Calculated properties

cleavage of Al(CH₃)₂Cl* into Al(CH₃)₂* and Cl* on RhAl(110) with Al/Rh termination and 5.9 preadsorbed Cl per nm², 1.01 nm² surface supercell | rev-vdW-DF2 (remark: this method missed its lab check on clean surfaces' barriers; the layer rearranges into a higher form than its reference, and a lower one may exist; an adsorbed state may be short-lived; only an estimate, as no saddle converged) | activation energy from the adsorbed reactant: 0.75 eV